DFT results

r²SCAN gives Bi2 Ca1 O4 (P-1, #2) a volume per atom of 17.3 Å³/atom.
PBEsol predicts that Ba3 O9 Y4 (R3, #146) has a mass per unit volume of 5.68 g/cm^3 and a decomposition energy (negative if stable) of 11 meV/atom.